First-principles data

crystal & space group & method & density [g/cm³] & energy above competing phases [meV/atom] & cohesive energy [eV/atom] & states at Fermi level [per eV per atom] \\
\hline
NiSi2Se5F & P1 & r2SCAN+rVV10 & 4.06 & 46 & 4.04 & 0.15 \\